Calculated properties

Calculations on PtGaSi(01-18) in R-3m, No. 166 with r²SCAN yield a surface formation energy of 1.14 J m-2. Calculations on SmRu2Si2 in Pnma with r²SCAN yield a V/N of 16.7 Å3/atom. Calculations on ordered Sb2Te0.5Se2.5(0 1 2) in P2_1/c, No. 14 with r2SCAN+rVV10 yield a surface formation energy of 0.26 J m-2. Calculations on SrBi2O4 in P2_1/m, No. 11 with HSE yield a calculated lowest direct bandgap of 2.35 eV.